## amorphous InGaZnO4, Zn atom (bonded to 4 O; 3.31 Å from the defect) at interstitial H (charge +1; as a hydroxyl; nearest metals Ga at 2.3 Å, Ga at 2.4 Å, Zn at 2.6 Å, Zn at 2.6 Å and Ga at 2.9 Å)
HSE06 on r2SCAN geometries results
remark: such values missed their lab check; a learned potential made the glass
⁶⁷Zn quadrupole coupling C_Q (eQV_zz/h): -14.0 MHz

## amorphous InZnO_x (In/Zn = 1/3), Zn atom (bonded to 4 O at 1.92 to 2.05 Å) (the higher in coupling of 2 such), defect-free, quenched sample 2
r2SCAN with semicore states results
remark: such values missed their lab check; a learned potential made the glass
⁶⁷Zn quadrupole coupling C_Q (eQV_zz/h): 20.9 MHz

## a-InGaZnO (In:Ga:Zn = 1:1:4), Zn atom (bonded to 4 O; 3.89 Å from the defect) at an O vacancy (charge +2; the missing O was bonded to 1 In and 3 Zn; nearest metals Zn at 2.0 Å, Zn at 2.3 Å, In at 2.4 Å, Zn at 2.6 Å and Zn at 3.3 Å)
LAK on r2SCAN geometries results
remark: such values missed their lab check; a learned potential made the glass
⁶⁷Zn quadrupole coupling C_Q (eQV_zz/h): 18.7 MHz